{"formula": "LaP6N12H4", "sg": "Aem2, #39", "xc": "DFT (r2SCAN)", "average Bader charge of La [e]": 1.71, "average Bader charge of P [e]": 3.65, "average Bader charge of N [e]": -2.12, "average Bader charge of H [e]": 0.46}
{"formula": "Na4MoO5", "sg": "P-1", "xc": "DFT (r2SCAN)", "average Bader charge of Na [e]": 0.87, "average Bader charge of Mo [e]": 2.74, "average Bader charge of O [e]": -1.25}
{"formula": "YPd9In2", "sg": "P4/mmm, #123", "xc": "DFT (r2SCAN)", "average Bader charge of Y [e]": 1.73, "average Bader charge of Pd [e]": -0.38, "average Bader charge of In [e]": 0.84}
{"formula": "Ti2CoNiRh2Al2", "sg": "P-4m2, #115", "xc": "DFT (r2SCAN)", "average Bader charge of Ti [e]": 1.47, "average Bader charge of Co [e]": -0.92, "average Bader charge of Ni [e]": -1.00, "average Bader charge of Rh [e]": -2.22, "average Bader charge of Al [e]": 1.72}
{"formula": "Sc4ZrZn", "sg": "P4/mmm, #123", "xc": "DFT (r2SCAN)", "average Bader charge of Sc [e]": 0.93, "average Bader charge of Zr [e]": -1.58, "average Bader charge of Zn [e]": -2.13}
{"formula": "La5Pt2O12", "sg": "C2/m", "xc": "DFT (r2SCAN)", "average Bader charge of La [e]": 2.16, "average Bader charge of Pt [e]": 1.69, "average Bader charge of O [e]": -1.18}
{"formula": "Y2GaSi2", "sg": "Immm, #71", "xc": "DFT (r2SCAN)", "average Bader charge of Y [e]": 1.56, "average Bader charge of Ga [e]": -0.50, "average Bader charge of Si [e]": -1.31}
{"formula": "Sc2AgIn", "sg": "Fm-3m", "xc": "DFT (r2SCAN)", "average Bader charge of Sc [e]": 1.48, "average Bader charge of Ag [e]": -1.37, "average Bader charge of In [e]": -1.59}
{"formula": "C14H13N3O4S2", "sg": "P-1, #2", "xc": "r2SCAN+rVV10", "average Bader charge of C [e]": 0.27, "average Bader charge of H [e]": 0.15, "average Bader charge of O [e]": -1.29, "average Bader charge of N [e]": -1.33, "average Bader charge of S [e]": 1.74}
{"formula": "Y5Ga2Bi", "sg": "I4/mcm, #140", "xc": "DFT (r2SCAN)", "average Bader charge of Y [e]": 1.35, "average Bader charge of Ga [e]": -2.23, "average Bader charge of Bi [e]": -2.05}
{"formula": "Rh8Pt", "sg": "I4/mmm, #139", "xc": "DFT (r2SCAN)", "average Bader charge of Rh [e]": 0.04, "average Bader charge of Pt [e]": -0.33}
{"formula": "YFeNiP2", "sg": "I-4m2, #119", "xc": "DFT (r2SCAN)", "average Bader charge of Y [e]": 1.72, "average Bader charge of Fe [e]": 0.19, "average Bader charge of Ni [e]": -0.08, "average Bader charge of P [e]": -0.91}
{"formula": "AgPtF4", "sg": "I4/mcm, #140", "xc": "DFT (r2SCAN)", "average Bader charge of Ag [e]": 0.89, "average Bader charge of Pt [e]": 1.61, "average Bader charge of F [e]": -0.62}
{"formula": "YSbOSe2", "sg": "P4/nmm, #129", "xc": "r2SCAN+rVV10", "average Bader charge of Y [e]": 2.17, "average Bader charge of Sb [e]": 1.00, "average Bader charge of O [e]": -1.42, "average Bader charge of Se [e]": -0.88}
{"formula": "TlAg3Cl2F6", "sg": "C2/m, #12", "xc": "DFT (r2SCAN)", "average Bader charge of Tl [e]": 1.91, "average Bader charge of Ag [e]": 1.00, "average Bader charge of Cl [e]": -0.38, "average Bader charge of F [e]": -0.69}
{"formula": "Ba7SiO4(BO3)3Br", "sg": "P63mc, #186", "xc": "DFT (r2SCAN)", "average Bader charge of Ba [e]": 1.61, "average Bader charge of Si [e]": 3.28, "average Bader charge of B [e]": 2.37, "average Bader charge of O [e]": -1.61, "average Bader charge of Br [e]": -0.78}
{"formula": "Pd8CuGa2", "sg": "Immm, #71", "xc": "DFT (r2SCAN)", "average Bader charge of Pd [e]": -0.21, "average Bader charge of Cu [e]": 0.27, "average Bader charge of Ga [e]": 0.70}
{"formula": "FrAuI2Cl", "sg": "I4/mmm", "xc": "r2SCAN+rVV10", "average Bader charge of Fr [e]": 0.85, "average Bader charge of Au [e]": 0.23, "average Bader charge of I [e]": -0.27, "average Bader charge of Cl [e]": -0.55}
{"formula": "Rb2S5", "sg": "P212121, #19", "xc": "r2SCAN+rVV10", "average Bader charge of Rb [e]": 0.82, "average Bader charge of S [e]": -0.33}
{"formula": "CePa9O20", "sg": "P-1, #2", "xc": "DFT (r2SCAN)", "average Bader charge of Ce [e]": 2.13, "average Bader charge of Pa [e]": 2.73, "average Bader charge of O [e]": -1.33}
{"formula": "La2Pt4InSn", "sg": "P-3m1, #164", "xc": "DFT (r2SCAN)", "average Bader charge of La [e]": 1.64, "average Bader charge of Pt [e]": -1.11, "average Bader charge of In [e]": 0.61, "average Bader charge of Sn [e]": 0.54}
{"formula": "NaTlUBr6", "sg": "P-31c, #163", "xc": "r2SCAN+U", "average Bader charge of Na [e]": 0.88, "average Bader charge of Tl [e]": 0.75, "average Bader charge of U [e]": 2.27, "average Bader charge of Br [e]": -0.65}
{"formula": "Rb2Al2O(PO4)2", "sg": "P-1, #2", "xc": "DFT (r2SCAN)", "average Bader charge of Rb [e]": 0.90, "average Bader charge of Al [e]": 2.58, "average Bader charge of P [e]": 3.89, "average Bader charge of O [e]": -1.64}
{"formula": "TiV3", "sg": "Fm-3m, #225", "xc": "DFT (r2SCAN)", "average Bader charge of Ti [e]": 0.82, "average Bader charge of V [e]": -0.27}
{"formula": "sinhalite (MgAlBO4)", "xc": "DFT (r2SCAN)", "average Bader charge of Mg [e]": 1.77, "average Bader charge of Al [e]": 2.59, "average Bader charge of B [e]": 2.41, "average Bader charge of O [e]": -1.69}
{"formula": "CaMg2Se3", "sg": "Immm", "xc": "DFT (r2SCAN)", "average Bader charge of Ca [e]": 1.48, "average Bader charge of Mg [e]": 1.69, "average Bader charge of Se [e]": -1.62}
{"formula": "(NH4)4(CO3)(HCO3)2·H2O", "sg": "Fmm2, #42", "xc": "r2SCAN+rVV10", "average Bader charge of C [e]": 2.36, "average Bader charge of H [e]": 0.53, "average Bader charge of O [e]": -1.29, "average Bader charge of N [e]": -1.21}
{"formula": "NaSnSbTe3", "sg": "P3m1, #156", "xc": "r2SCAN+rVV10", "average Bader charge of Na [e]": 0.84, "average Bader charge of Sn [e]": 0.71, "average Bader charge of Sb [e]": 0.67, "average Bader charge of Te [e]": -0.74}
{"formula": "stoiberite (Cu5V2O10)", "xc": "DFT (r2SCAN)", "average Bader charge of Cu [e]": 1.22, "average Bader charge of V [e]": 2.26, "average Bader charge of O [e]": -1.06}
{"formula": "VMn2NiP2", "sg": "Pmc21, #26", "xc": "DFT (r2SCAN)", "average Bader charge of V [e]": 1.16, "average Bader charge of Mn [e]": 0.66, "average Bader charge of Ni [e]": -0.13, "average Bader charge of P [e]": -1.18}
{"formula": "Li3NbO4", "sg": "I-43m, #217", "xc": "DFT (r2SCAN)", "average Bader charge of Li [e]": 0.90, "average Bader charge of Nb [e]": 2.78, "average Bader charge of O [e]": -1.37}
{"formula": "C3H9Br3P2", "sg": "P21/c, #14", "xc": "r2SCAN+rVV10", "average Bader charge of C [e]": -0.75, "average Bader charge of H [e]": 0.09, "average Bader charge of P [e]": 1.37, "average Bader charge of Br [e]": -0.44}